Calculated properties

r2SCAN+D3(BJ)-ATM run on trigonal O8 Rb1 S2 Sc1 in No. 164 (remark: doubtful) finished: hole conductivity effective mass (directional harmonic mean) = 3.309 mₑ
PET-OMAD-S (machine-learned potential) run on GaB2NP2 in P3m1 finished: Voigt–Reuss–Hill shear modulus = 116.4 GPa, VRH-averaged elastic modulus E = 281.2 GPa, c11 = 330.0 GPa, c12 = 76.29 GPa, c13 = 62.74 GPa, c33 = 380.0 GPa
DFT-PBEsol run on tetragonal BaTiO3 in No. 99, (110) in-plane biaxial strain of -2.4%, no out-of-plane cell relaxation finished: lowest zone-centre optic mode frequency (negative when imaginary) = 33.69 cm^-1, mean high-frequency relative permittivity = 6.515, directionally averaged long-wavelength refractive index = 2.552 [observed: unstrained BaTiO3 (P4mm): electronic permittivity = 5.76 (approximate, square of visible refractive index 2.4), refractive index = 2.4 (average)]
MACE-MPA-0 (machine-learned potential) run on trigonal Ba1 Ir1 O6 Si1 in No. 149 finished: lowest zone-centre optic mode frequency (negative when imaginary) = 78.28 cm^-1
SCAN0 run on monoclinic Ag2 Bi1 Sb1 Se4 in No. 10 finished: theoretical VBM–CBM gap = 1.02 eV
DFT-PBEsol run on tetragonal C6 Ti3 W1 Zr2 in No. 123 finished: theoretical VBM–CBM gap = 0.00 eV
rSCAN run on tetragonal Au3 P1 Y1 in No. 99 finished: E_form = -0.55 eV per atom
B1WC run on Ga4NAs2Sb in I-42m, at 1.5 GPa finished: theoretical lowest direct band-gap energy E_dir = 1.337 eV
r2SCAN+D3(BJ) run on orthorhombic Ag1 Au1 F8 Na2 in No. 69 (remark: doubtful) finished: average electron effective mass = 2.23 mₑ
WC run on tetragonal P1 Ta1 in No. 109 finished: mean atomic volume = 15.6 Å³/atom
HISS run on Ga5N4As in Imm2, on the lattice of Al5N4As finished: theoretical VBM–CBM gap = 0.00 eV
DFT (r2SCAN) run on monoclinic O8 Sc3 Y1 in No. 8 finished: mean atomic volume = 11.1 Å³/atom
HSE12 run on tetragonal Al1 N6 Sc2 Y3 in No. 123 (remark: without LO-TO splitting) finished: highest-frequency Γ mode without LO–TO splitting = 808 cm^-1
DFT (r2SCAN) run on AlIn2Se2S2 in C2/m finished: lowest zone-centre optic mode frequency (negative when imaginary) = 54.65 cm^-1
DFT-PBEsol run on triclinic Br2 Cd1 Cl2 I2 Ir1 Rb1 in No. 1 finished: hole conductivity effective mass (directional harmonic mean) = 2.019 mₑ, Voigt–Reuss–Hill shear modulus = 4.49 GPa, VRH-averaged elastic modulus E = 12.16 GPa, highest Gamma-point phonon wavenumber of the calculated cell = 319.9 cm^-1, E_mix (ref. RbCdIrBr4Cl2 and RbCdIrI4Cl2, both C2) = -3.748 meV/atom, Hill-averaged Poisson ratio = 0.353
hybrid DFT (HSE06) run on rhombohedral Ge1 Na2 O6 Te1 in No. 148 finished: theoretical lowest direct band-gap energy E_dir = 2.568 eV